Computed values

Calculations on the reaction Rh(cod)(Cp)* → Rh(cod)* + (Cp)* on Rh(111) precovered with 7.6 CO per nm² (1.57 nm² cell, cod: 1,5-cyclooctadiene) with harmonic transition-state theory on RPBE//rev-vdW-DF2 (remark: the path may rise further; only an estimate, as no saddle converged; may be too fast, as any rise to the separated fragments isn't counted; the reactant is unbound in this method, so this means little) yield a log10 of the forward rate constant in s⁻¹ (200 °C) of 8.0, a log10 of the forward rate constant in s⁻¹ (300 °C) of 8.7 and a log10 of the forward rate constant in s⁻¹ (400 °C) of 9.3.

Calculations on the elementary step Ru(CO)4* → Ru(CO)3* + CO* on Ru(0001) at an O precoverage of 5.9 nm⁻² (1.02 nm² cell) with harmonic transition-state theory on rev-vdW-DF2 (remark: this method missed its lab check on clean surfaces' barriers; the layer rearranges into a higher form than its reference, and a lower one may exist; may be too fast, as any rise to the separated fragments isn't counted) yield a log10 of the forward rate constant in s⁻¹ (200 °C) of 11.0, a log10 of the forward rate constant in s⁻¹ (300 °C) of 11.3, a log10 of the forward rate constant in s⁻¹ (400 °C) of 11.4 and a log10 of the reaction probability per collision from the gas (300 °C, if the layer doesn't block it) of 0.0.

Calculations on the conversion of adsorbed MoO2I2 and adsorbed hydrogen into adsorbed MoO2I and adsorbed HI on Mo(111) with harmonic transition-state theory on r²SCAN+rVV10//rev-vdW-DF2 (remark: the same calculation in rev-vdW-DF2 missed its lab check on barriers; a bond is so stretched that an adsorbate may be little more than its pieces; no saddle, and the path may rise further) yield a log10 of the forward rate constant in s⁻¹ (200 °C, per site at unit coverages) of -13.0, a log10 of the forward rate constant in s⁻¹ (300 °C, per site at unit coverages) of -8.3 and a log10 of the forward rate constant in s⁻¹ (400 °C, per site at unit coverages) of -5.0.

With harmonic transition-state theory on optB88-vdW//rev-vdW-DF2, we obtain for CHCHCCHCC(ads) → CCHCC(ads) + C2H2(ads) on Ir(100) (remark: the same calculation in rev-vdW-DF2 missed its lab check on barriers) a log10 of the forward rate constant in s⁻¹ (200 °C) of -0.2, a log10 of the forward rate constant in s⁻¹ (300 °C) of 2.1, a log10 of the forward rate constant in s⁻¹ (400 °C) of 3.8 and a log10 of the backward rate constant in s⁻¹ (300 °C, per site at unit coverages) of 2.0.